DFT results

HISS gives Fe2Ni9Pb (P4/mmm) a net magnetization of 1.2 μ_B/atom.
MS0 gives CrF2O (P4/mmm, #123) (remark: not the ground state) a net magnetization of 0.5 μ_B/atom.
DFT (PBEsol) predicts that Fe5Ga4Si (P4/mmm) has a net magnetization of 0.2 μ_B/atom.
hybrid DFT (HSE06) gives CsF6Ir (R-3m, #166) a net magnetization of 0.2 μ_B/atom.
DFT (r2SCAN) predicts that Co5Ni4 (I4/mmm, #139) has a net magnetization of 1.3 μ_B/atom.
vdW-DF-C09 gives CoO8Sr4Ti (Cmmm, #65) a net magnetization of 0.1 μ_B/atom.
DFT (r2SCAN) predicts that AlCoGe (P4/nmm, #129) has a net magnetization of 0.2 μ_B/atom.
DFT (PBEsol) predicts that AlFe3Pt12 (P4/mmm, #123) ((001) biaxial strain, ε∥ = +2.25%, ε⊥ = 0) has a net magnetization of 0.3 μ_B/atom.